{"formula": "rhombohedral tungsten disulphide", "case": "+2.4% [11-20] uniaxial strain", "xc": "LDA", "energy relative to the unstrained cell [meV/atom]": 7.065, "uniaxial stress, positive in tension [GPa]": 5.452}